{"compound": "polar orthorhombic (Pca21) Hf0.5Zr0.5O2 with Al on 6.25% of the cation sites and compensating vacancies on 1.56% of the O sites", "system": "(001) film at 0% biaxial strain, one quasi-random Hf15Zr15Al2O63 cell", "method": "DFT (LDA)", "remark": "not checked against measurements", "lattice constant a [Å]": 5.179, "lattice constant b [Å]": 4.977, "lattice constant c [Å]": 5.003}
{"compound": "wurtzite AlN with Ca on 16.7% of the cation sites and Sn on 16.7% of the cation sites", "system": "stress-free, one quasi-random Al32Ca8Sn8N48 cell", "method": "DFT-HSE06", "remark": "not checked against measurements", "lattice constant a [Å]": 3.276, "lattice constant c [Å]": 5.221}
{"compound": "polar o-phase of Hf0.5Zr0.5O2 (Pca2₁)", "system": "film orientation (101), -1% biaxial strain, Hf16Zr16O64 simulation cell, one quasi-random structure", "method": "r2SCAN+rVV10", "remark": "not checked against measurements", "lattice constant a [Å]": 5.248, "lattice constant b [Å]": 4.989, "lattice constant c [Å]": 5.058}
{"compound": "rutile TiO2 with 1 Al for Ti and 1 Ta for Ti in 8 formula units", "system": "lowest arrangement found, (001) film at 0% biaxial strain, space group Cm, the ideal rutile cell's axes a ≤ b", "method": "DFT (LDA)", "remark": "not checked against measurements", "lattice constant a [Å]": 4.551, "lattice constant b [Å]": 4.551, "lattice constant c [Å]": 2.929, "volume per formula unit [Å³]": 30.33, "largest deviation of a cell angle from 90° [degrees]": 0.3}
{"compound": "Ta2AlC MAX phase", "space_group": "P63/mmc", "method": "DFT-r2SCAN", "lattice constant a [Å]": 3.076, "lattice constant c [Å]": 13.930, "experimental value": "a = 3.07, c = 13.8 Å (MAX phase)"}
{"compound": "Ba-doped polar orthorhombic HfO2 (Pca2₁) with Ba on 3.12% of cation sites and charge-compensating vacancies on 1.56% of O sites", "system": "film orientation (001), -2% biaxial strain, Hf31BaO63 simulation cell, one quasi-random structure", "method": "r2SCAN+rVV10", "remark": "not checked against measurements", "lattice constant a [Å]": 5.148, "lattice constant b [Å]": 4.919, "lattice constant c [Å]": 5.138}
{"compound": "zincblende ZnO with 33.3% Ca cation substitution", "system": "fully relaxed, single Zn32Ca16O48 SQS", "method": "DFT (LDA)", "remark": "not checked against measurements", "lattice constant a [Å]": 4.676}
{"compound": "NaCl-type MgO with 2 Be substituted for Mg per 16 formula units", "system": "epitaxial (001) film, in-plane biaxial strain of -1%, single quasirandom supercell with P1 symmetry, a ≤ b in pseudocubic notation", "method": "DFT (LDA)", "remark": "not checked against measurements", "lattice constant a [Å]": 4.094, "lattice constant b [Å]": 4.102, "lattice constant c [Å]": 4.161, "volume per formula unit [Å³]": 17.47, "largest deviation of a cell angle from 90° [degrees]": 0.5}